First-principles data

crystal; symmetry; theory; formation enthalpy [eV per atom]
monoclinic intermetallic Ca3Rh2Zn4; C2/m; r2SCAN meta-GGA; -0.4
Y5Ru2Te2; Cmcm; r²SCAN+rVV10; -0.9
K2UWO6; I4/mmm; r²SCAN+U; -2.7
rhombohedral thallium bismuth indium sulfide (Tl4Bi3InS8); R-3m; r²SCAN+rVV10; -0.5
orthorhombic lithium lutetium sulfide (LiLu2S3); Immm; r2SCAN meta-GGA; -2.1
rhombohedral intermetallic Ni2CuAl4; R-3m; r2SCAN meta-GGA; -0.5
Sc4NCl6; Pbam; r2SCAN meta-GGA; -2.2
tetragonal titanium tantalum zinc carbide (Ti2TaZnC); P4/mmm; r2SCAN meta-GGA; -0.4
rhombohedral C8H2Mn2O6; R-3; r²SCAN+rVV10; -0.8
hexagonal intermetallic PdCu6Zn; P-6m2; r2SCAN meta-GGA; -0.1
Lu2WO6; C2/c; r2SCAN meta-GGA; -3.3
Li2YbPuF8; I-4; r2SCAN meta-GGA; -3.8
orthorhombic Cs2AgAt5; Fmmm; r²SCAN+rVV10; -0.8
orthorhombic Tl2PdI2Cl2; Pmm2; r²SCAN+rVV10; -0.8
monoclinic nickel technetium oxide (NiTcO5); C2/c; r²SCAN+U; -1.2
monoclinic NaAsI3; C2/m; r²SCAN+rVV10; -0.6